Computed values

- silver bismuth manganese sulfide Ag₂BiMnS₄ [#31]: r2SCAN Ag-site Vzz 3.21 ×10²¹ V/m², asymmetry parameter η of the Ag EFG tensor 0.29, Bi-site Vzz -3.71 ×10²¹ V/m², asymmetry parameter η of the Bi EFG tensor 0.86, magnitude of the Bi quadrupole coupling constant 37.9 MHz, highest NQR transition frequency for Bi 5.92 MHz
- YRh2Sn [P63/mmc]: r2SCAN Y-site Vzz -5.75 ×10²¹ V/m², asymmetry parameter η of the Y EFG tensor 0.00, Rh-site Vzz -2.85 ×10²¹ V/m², asymmetry parameter η of the Rh EFG tensor 0.00, Sn-site Vzz 14.5 ×10²¹ V/m², asymmetry parameter η of the Sn EFG tensor 0.00
- magnesium tin sulfide Mg₂SnS [#166]: r2SCAN Mg-site Vzz -0.71 ×10²¹ V/m², asymmetry parameter η of the Mg EFG tensor 0.00, magnitude of the Mg quadrupole coupling constant 3.39 MHz, highest NQR transition frequency for Mg 1.02 MHz, Sn-site Vzz -33.0 ×10²¹ V/m², asymmetry parameter η of the Sn EFG tensor 0.00
- strontium magnesium selenide Sr₂MgSe₃ [#62]: r2SCAN+rVV10 Mg-site Vzz 0.24 ×10²¹ V/m², asymmetry parameter η of the Mg EFG tensor 0.78, magnitude of the Mg quadrupole coupling constant 1.16 MHz, highest NQR transition frequency for Mg 0.317 MHz
- NaSrLaH6 [P3]: r2SCAN Na-site Vzz 1.03 ×10²¹ V/m², asymmetry parameter η of the Na EFG tensor 0.00, magnitude of the Na quadrupole coupling constant 2.58 MHz, highest NQR transition frequency for Na 1.29 MHz, Sr-site Vzz -0.58 ×10²¹ V/m², asymmetry parameter η of the Sr EFG tensor 0.00
- intermetallic WIr₃ [#59]: r2SCAN W-site Vzz 5.80 ×10²¹ V/m², asymmetry parameter η of the W EFG tensor 0.09
- Sc2NbRh5B2 [P4/mbm]: r2SCAN Sc-site Vzz -0.81 ×10²¹ V/m², asymmetry parameter η of the Sc EFG tensor 0.60, magnitude of the Sc quadrupole coupling constant 4.29 MHz, highest NQR transition frequency for Sc 0.884 MHz, Nb-site Vzz -0.07 ×10²¹ V/m², asymmetry parameter η of the Nb EFG tensor 0.00
- C₁₀H₁₇NO₅S [#2]: r2SCAN+rVV10 N-site Vzz -10.7 ×10²¹ V/m², asymmetry parameter η of the N EFG tensor 0.39, magnitude of the N quadrupole coupling constant 5.28 MHz, highest NQR transition frequency for N 4.47 MHz, S-site Vzz 6.36 ×10²¹ V/m², asymmetry parameter η of the S EFG tensor 0.82
- NbBr₂Cl₂ [#71]: r2SCAN+rVV10 Nb-site Vzz -4.02 ×10²¹ V/m², asymmetry parameter η of the Nb EFG tensor 0.47, magnitude of the Nb quadrupole coupling constant 31.1 MHz, highest NQR transition frequency for Nb 5.09 MHz, Cl-site Vzz 4.28 ×10²¹ V/m², asymmetry parameter η of the Cl EFG tensor 0.23
- intermetallic TiIr₃Zn₂ [#65]: r2SCAN Ti-site Vzz 0.36 ×10²¹ V/m², asymmetry parameter η of the Ti EFG tensor 0.34, magnitude of the Ti quadrupole coupling constant 2.14 MHz, highest NQR transition frequency for Ti 0.453 MHz
- CsKNi(CN)₄ [#15]: r2SCAN Cs-site Vzz 4.15 ×10²¹ V/m², asymmetry parameter η of the Cs EFG tensor 0.55, magnitude of the Cs quadrupole coupling constant 0.344 MHz, highest NQR transition frequency for Cs 0.071 MHz, K-site Vzz 1.14 ×10²¹ V/m², asymmetry parameter η of the K EFG tensor 0.71
- intermetallic La₄Au₃Sn [#25]: r2SCAN Sn-site Vzz -7.66 ×10²¹ V/m², asymmetry parameter η of the Sn EFG tensor 0.51
- intermetallic Ba₅Rh₂Au₂ [#64]: r2SCAN Rh-site Vzz -3.53 ×10²¹ V/m², asymmetry parameter η of the Rh EFG tensor 0.46
- Sc2ZrNbO [P4/mmm]: r2SCAN O-site Vzz 2.04 ×10²¹ V/m², asymmetry parameter η of the O EFG tensor 0.00, magnitude of the O quadrupole coupling constant 1.26 MHz, highest NQR transition frequency for O 0.379 MHz
- TlAsClF₃ [#2]: r2SCAN Cl-site Vzz -1.73 ×10²¹ V/m², asymmetry parameter η of the Cl EFG tensor 0.52, magnitude of the Cl quadrupole coupling constant 3.42 MHz, highest NQR transition frequency for Cl 1.79 MHz
- SiSeS [P21/c]: r2SCAN+rVV10 Si-site Vzz 0.59 ×10²¹ V/m², asymmetry parameter η of the Si EFG tensor 0.80, Se-site Vzz -33.9 ×10²¹ V/m², asymmetry parameter η of the Se EFG tensor 0.54, S-site Vzz -12.9 ×10²¹ V/m², asymmetry parameter η of the S EFG tensor 0.65
- rhodium indium silicide Rh₂InSi [#63]: r2SCAN Rh-site Vzz 2.86 ×10²¹ V/m², asymmetry parameter η of the Rh EFG tensor 0.92, In-site Vzz -6.12 ×10²¹ V/m², asymmetry parameter η of the In EFG tensor 0.30, magnitude of the In quadrupole coupling constant 114 MHz, highest NQR transition frequency for In 18.9 MHz
- thallium calcium uranium sulfide Tl₂Ca₂US₆ [#12]: r2SCAN+rVV10 Tl-site Vzz -6.07 ×10²¹ V/m², asymmetry parameter η of the Tl EFG tensor 0.09, Ca-site Vzz 1.02 ×10²¹ V/m², asymmetry parameter η of the Ca EFG tensor 0.01, magnitude of the Ca quadrupole coupling constant 1.01 MHz, highest NQR transition frequency for Ca 0.215 MHz
- intermetallic MgRuGa [#107]: r2SCAN Mg-site Vzz -0.26 ×10²¹ V/m², asymmetry parameter η of the Mg EFG tensor 0.00, magnitude of the Mg quadrupole coupling constant 1.23 MHz, highest NQR transition frequency for Mg 0.369 MHz, Ru-site Vzz 3.62 ×10²¹ V/m², asymmetry parameter η of the Ru EFG tensor 0.00
- niobium phosphide Nb₂P [#62]: r2SCAN P-site Vzz 2.89 ×10²¹ V/m², asymmetry parameter η of the P EFG tensor 0.06
- Sr2Mg3Al [R-3m]: r2SCAN Sr-site Vzz -1.53 ×10²¹ V/m², asymmetry parameter η of the Sr EFG tensor 0.00, magnitude of the Sr quadrupole coupling constant 11.3 MHz, highest NQR transition frequency for Sr 1.88 MHz, Mg-site Vzz -0.21 ×10²¹ V/m², asymmetry parameter η of the Mg EFG tensor 0.31
- intermetallic AgGa₆Al₂ [#187]: r2SCAN Ag-site Vzz 3.81 ×10²¹ V/m², asymmetry parameter η of the Ag EFG tensor 0.00, Al-site Vzz 0.70 ×10²¹ V/m², asymmetry parameter η of the Al EFG tensor 0.00, magnitude of the Al quadrupole coupling constant 2.47 MHz, highest NQR transition frequency for Al 0.740 MHz
- MnNi2InN [P4/mmm]: r2SCAN N-site Vzz -3.12 ×10²¹ V/m², asymmetry parameter η of the N EFG tensor 0.00, magnitude of the N quadrupole coupling constant 1.54 MHz, highest NQR transition frequency for N 1.16 MHz
- francium bismuth copper bromide Fr₂BiCuBr₆ [#225]: r2SCAN+rVV10 Fr-site Vzz 0.00 ×10²¹ V/m², Bi-site Vzz 0.00 ×10²¹ V/m², Cu-site Vzz 0.00 ×10²¹ V/m², Br-site Vzz 29.8 ×10²¹ V/m², asymmetry parameter η of the Br EFG tensor 0.00, magnitude of the Br quadrupole coupling constant 222 MHz
- MgCo4O8 [C2/m]: r2SCAN+U Mg-site Vzz -0.68 ×10²¹ V/m², asymmetry parameter η of the Mg EFG tensor 0.77, magnitude of the Mg quadrupole coupling constant 3.25 MHz, highest NQR transition frequency for Mg 0.893 MHz
- FeGeSbO₆ [#163]: r2SCAN+U Sb-site Vzz 5.67 ×10²¹ V/m², asymmetry parameter η of the Sb EFG tensor 0.00, magnitude of the Sb quadrupole coupling constant 74.5 MHz, highest NQR transition frequency for Sb 22.3 MHz, O-site Vzz -11.2 ×10²¹ V/m², asymmetry parameter η of the O EFG tensor 0.12
- orthorhombic dimolybdenum carbide: r2SCAN Mo-site Vzz -6.13 ×10²¹ V/m², asymmetry parameter η of the Mo EFG tensor 0.54, magnitude of the Mo quadrupole coupling constant 3.26 MHz, highest NQR transition frequency for Mo 0.930 MHz, C-site Vzz -0.25 ×10²¹ V/m², asymmetry parameter η of the C EFG tensor 0.59
- barium palladium platinum antimonide Ba₂Pd₆PtSb [#12]: r2SCAN Ba-site Vzz -2.47 ×10²¹ V/m², asymmetry parameter η of the Ba EFG tensor 0.85, magnitude of the Ba quadrupole coupling constant 14.1 MHz, highest NQR transition frequency for Ba 7.86 MHz, Sb-site Vzz -16.3 ×10²¹ V/m², asymmetry parameter η of the Sb EFG tensor 0.41
- sodium copper zinc fluoride NaCuZnF₆ [#163]: r2SCAN Na-site Vzz -0.117 ×10²¹ V/m², asymmetry parameter η of the Na EFG tensor 0.00, magnitude of the Na quadrupole coupling constant 0.294 MHz, highest NQR transition frequency for Na 0.147 MHz, Cu-site Vzz -0.143 ×10²¹ V/m², asymmetry parameter η of the Cu EFG tensor 0.00
- K2CeSc2S6 [C2/m]: r2SCAN+rVV10 Sc-site Vzz 0.48 ×10²¹ V/m², asymmetry parameter η of the Sc EFG tensor 0.28, magnitude of the Sc quadrupole coupling constant 2.56 MHz, highest NQR transition frequency for Sc 0.544 MHz
- actinium platinum iodide AcPtI [#164]: r2SCAN+rVV10 Ac-site Vzz -4.05 ×10²¹ V/m², asymmetry parameter η of the Ac EFG tensor 0.00, I-site Vzz 0.94 ×10²¹ V/m², asymmetry parameter η of the I EFG tensor 0.00, magnitude of the I quadrupole coupling constant 15.6 MHz, highest NQR transition frequency for I 4.67 MHz
- intermetallic Ti₄RhBi₂ [#140]: r2SCAN Bi-site Vzz 17.5 ×10²¹ V/m², asymmetry parameter η of the Bi EFG tensor 0.31, magnitude of the Bi quadrupole coupling constant 179 MHz, highest NQR transition frequency for Bi 29.5 MHz